[r2SCAN+rVV10] Nd-substituted polar orthorhombic HfO2 with Nd on 6.25% of cation sites and 1.56% of the O sites vacant to compensate it, biaxially strained (-2%) (111) film, single Hf30Nd2O63 SQS, coherent polarization reversal by exchange of the polar and nonpolar spacer layers (remark: 4f levels left out): volume per cation site at the transition state = 33.26 Å3, computed band gap Eg (at the transition state) = 4.1 eV
[HISS] ordered Hf0.5Zr0.5O2 (Pc), germanium atom occupying a hafnium lattice site, spin state with total moment 0 μB for defect charge 0 and 1 μB for defect charge -1 (remark: one charge is never the lowest (negative U); the host also self-traps holes; such values missed their lab check): vertical transition energy for radiative hole capture, initial charge state -1 = 2.72 eV
[LAK ΔSCF on r2SCAN geometries] amorphous Al2O3 between Pt(111) electrodes, O atom (bonded to 5 Al at 1.97 to 2.13 Å; 4.7 Å into the amorphous Al2O3 from the electrode's outer plane) in a stack (remark: atoms' shifts narrowly missed their lab check; one small model of the interface; the shift's zero is unsure by a few tenths of an eV): core-level shift (CLS) of O 1s from its mean binding energy in amorphous Al2O3 between 3 and 5.5 Å from the metal = 0.21 eV
[DFT-HSE06] Zn on Al's site near the interface of amorphous Al2O3 on amorphous InGaZnO4, 1.3 Å into the amorphous Al2O3 from interface 2, at a site bonded to 4 O (remark: one site in one model): net spin moment, q = -1 = 0.00 μ_B, shortest bond distance from the Zn atom, to a neighbouring O, charge state -1 = 1.876 Å, IAO charge on the zinc atom (q = -1) = 1.54 e
[rev-vdW-DF2] BOC(CF3)(CHC(CF3)(O)) on Ir(100): minimum adsorbate–surface B–Ir distance = 2.20 Å, minimum adsorbate–surface C–Ir distance = 2.09 Å, minimum adsorbate–surface O–Ir distance = 2.03 Å, B–O bond distance in the adsorbate = 1.41 Å, length of the longest O-C bond within the adsorbed species = 1.44 Å, longest C–C bond in the adsorbed species = 1.54 Å
[r2SCAN on HSE06 geometries] wurtzite GaN, rhenium atom occupying a gallium lattice site, charge +2, spin 1, about C3v symmetry, nucleus: N with 1 Re at 1.92 Å and 3 Ga at 2.02 to 2.04 Å, 1.92 Å from the atom with the most spin, mean of 3 alike (remark: in a test radical the isotropic part was over 25% off the all-electron value): ¹⁴N isotropic hyperfine coupling constant = 1.05 MHz, axial part b of the ¹⁴N hyperfine interaction (A∥ = a_iso + 2b) = -1.25 MHz
[DFT-r2SCAN] Ca1 O1 (Fm-3m), tensile loading in the [111] direction, uniaxial stress state: [1-10] lateral strain at a longitudinal tensile strain of 15% = -1.8 %, [1-10] lateral strain at a longitudinal tensile strain of 17.5% = -1.9 %
[DFT-r2SCAN] amorphous InGaZnO4, O atom (neighbours Ga at 1.81 Å (which has 3 O), Zn at 1.95 Å (4 O), In at 2.08 Å (6 O); 3.07 Å from the defect) at an O vacancy holding one H (charge 0; as H on metal; the missing O was bonded to 2 Ga and 1 Zn; nearest metals Ga at 1.7 Å, Ga at 1.8 Å, Zn at 2.0 Å, Zn at 3.8 Å and In at 3.8 Å) (remark: not checked against measurements; a learned potential made the glass; it may ionize in a larger cell; this form is never the stable one in HSE06): ¹⁷O isotropic hyperfine coupling constant = -30.3 MHz, ¹⁷O hyperfine tensor eigenvalue closest to zero = -22.1 MHz, intermediate-magnitude ¹⁷O A-tensor principal component = -22.5 MHz, principal ¹⁷O HFCC (largest in magnitude) = -46.3 MHz
[r2SCAN+rVV10] ferroelectric t-KNbO3(001) (P4mm) between (001)-oriented platinum plates with no voltage across them, film: 16 cation layers, terminations: NbO2 (bottom) and KO (top), electrodes: fcc Pt strained to the film, model: abrupt single-domain, polarization: up, spontaneously reversed from down (remark: not checked against measurements): perpendicular strain ε⊥ at the centre of the film, measured from bulk with the same in-plane lattice = 0.0 %, mean bulk cation–anion polar displacement along the out-of-plane direction = 0.14 Å
[rev-vdW-DF2] Fe_ad on free-standing ML 2H-MoSe2 (remark: not checked against measurements): binding energy of the free neutral atom to the sheet (positive if bound) = 1.86 eV
[DFT-r2SCAN] amorphous In-Ga-Zn oxide (In:Ga:Zn = 3:1:1), O atom (bonded to 2 In and 1 Ga; 2.77 Å from the defect) at an O vacancy (charge 0; the missing O was bonded to 3 In and 1 Zn; nearest metals In at 1.8 Å, In at 2.1 Å, Zn at 2.4 Å, In at 2.4 Å and Ga at 2.9 Å) (remark: such values missed their lab check; a learned potential made the glass): C_Q(¹⁷O) = 5.45 MHz, η (EFG) = 0.42
[HSE06-D3(BJ)//r2SCAN+rVV10] clean diamond(001)-2×1, neutral Sn atom on C's site, 1.01 nm² cell (remark: r2SCAN+rVV10 missed its lab check; includes a rearrangement of the surface; its electronic state is in doubt): E_seg(9→3), site below a dimer row, negative = favourable = -2.53 eV, ΔE(9→4) between dimer rows, negative when favorable = -3.06 eV, sixth-layer segregation energy, referenced to the ninth layer, negative if favourable = -0.20 eV